Simulation summary

| compound | system | theory | remark | attacked-Na Bader charge [e] | Bader charge of the leaving oxygen [e] | net atomic charge of the molecule's N from Bader analysis [e] | QTAIM charge of the transferred H atom [e] |
|---|---|---|---|---|---|---|---|
| Na2Si2O5 (amorphous) | reaction Na-O + NH3 → Na-NH2 + H-O of one molecule with one Na-O bond, representative Na–O bond of 2.24 Å, attacked Na 5-coordinated by O, leaving O bonded to 1 Si and 3 Na at 86°, 116° and 120° to the bond, transition state | r²SCAN+rVV10 | a learned potential made the glass; other bonds change too; the attacked bond doesn't fully break; a higher saddle may lie on the way | 0.85 | -1.52 | -1.47 | 0.66 |